The etch step (*O)(*Si)(*SiH)SiH + F2(g) → (*O)(*Si)SiHF + *SiHF (F2 breaking the Si-Si dimer bond; O inserted in one of its back bonds) on Si(100) 2×1 with both atoms of every dimer bearing one H (surface area of 1.18 nm² per cell) was studied in r2SCAN+rVV10, where its length of the new Si-F bond in the product (shorter of two) equals 1.59 Å and its length of the new Si-F bond in the product (longer of two) equals 1.61 Å.
Within r2SCAN+rVV10, the etch step (*NH)(*O)2SiF + HF(g) → (*O)2SiF2···*NH2 (HF adding across the Si-N back bond; NH in place of one of the site's O neighbours) on hydroxylated (101) surface of α-cristobalite SiO2 with 4.9 single silanol groups nm⁻² (surface area of 1.63 nm² per cell) is found to have a r(Si–F) for the newly formed bond, product of 1.61 angstrom and a r(N–H) for the newly formed bond, product of 1.02 angstrom.
The etch step (*N)2(*NH)SiF + HF(g) → (*N)2SiF2···*NH2 (HF adding across the Si-N back bond (to *NH)) on β-Si3N4(0001) with 6.0 × 10¹⁴ F/cm² and 6.0 × 10¹⁴ NH/cm² (simulation cell of 1.50 nm²) was studied in r2SCAN+rVV10, where its length of the new silicon–fluorine bond in the reaction product equals 1.66 angstrom and its length of the new nitrogen–hydrogen bond in the reaction product equals 1.02 angstrom.
The etch step (*GeF)(*Si)2SiF + HF(g) → (*GeF)(*Si)SiF2 + *SiH (HF breaking the Si-Si back bond) on Si0.5Ge0.5(100)-2×1 with one F saturating the dangling bond of each dimer atom (initial d(Si–F) = 1.60 Å, d(Si–Si) = 2.35 and 2.36 Å, d(Si–Ge) = 2.47 Å at the reacting Si, 2.36 Å bond cleaved, 1.22 nm² supercell) was studied in r2SCAN+rVV10 (remark: one random arrangement of the alloy), where its length of the new silicon–fluorine bond in the reaction product equals 1.58 angstrom and its length of the new silicon–hydrogen bond in the reaction product equals 1.49 angstrom.